First-principles data

Crystal  Space group  System  Functional  Remark  Result
rock-salt MgO  -  Al in an interstitial position, charge state +1, free-carrier scattering neglected  HSE06 (partly with r2SCAN force constants) + T-matrix and Boltzmann transport  the same calculation in r2SCAN missed its lab check on dopants that give free carriers; the defect's scattering is probably a little low  threshold defect concentration (lowering the lattice thermal conductivity at 300 K by 10%) 9.8e+18 cm⁻³; threshold defect concentration (lowering the lattice thermal conductivity at 300 K by 50%) 1.3e+20 cm⁻³
ZnInGaO4  R3m  Nb dopant on an In site, modeled as ordered, net charge +2 per defect, ignoring phonon scattering by free carriers, mean over all directions  PBEsol (partly with r2SCAN force constants) + T-matrix and Boltzmann transport  the same calculation in r2SCAN missed its lab check on dopants that give free carriers; the defect's scattering is probably a little low; the change in the bonds probably reaches beyond the atoms calculated; the real, disordered material conducts heat much less well  threshold defect concentration (lowering the lattice thermal conductivity at 300 K by 50%) 8.5e+20 cm⁻³
4H-SiC  P63mc  Cu on Si's site, 4H polytype, hexagonal (h) Si site, charge -2, 1 unpaired electron, no free-carrier scattering, averaged over directions  PBEsol (partly with r2SCAN force constants) + T-matrix and Boltzmann transport  the same calculation in r2SCAN missed its lab check on dopants that give free carriers; the defect's scattering is probably a little low; leaves out scattering by the defect's spin or reorientation; rough, as its electronic state depends on the k-points; sensitive to a small gap between the defect's levels  threshold defect concentration (lowering the lattice thermal conductivity at 300 K by 10%) 1.2e+18 cm⁻³; threshold defect concentration (lowering the lattice thermal conductivity at 300 K by 50%) 3.1e+19 cm⁻³
zinc-blende GeSi  F-43m  Co on Ge's site, ordered model, neutral, 1 unpaired electron  HSE06 (partly with r2SCAN force constants) + T-matrix and Boltzmann transport  the same calculation in r2SCAN missed its lab check; leaves out scattering by the defect's spin or reorientation; rough, as its electronic state depends on the k-points; the real, disordered material conducts heat much less well  threshold defect concentration (lowering the lattice thermal conductivity at 300 K by 10%) 6.5e+17 cm⁻³; threshold defect concentration (lowering the lattice thermal conductivity at 300 K by 50%) 1.9e+19 cm⁻³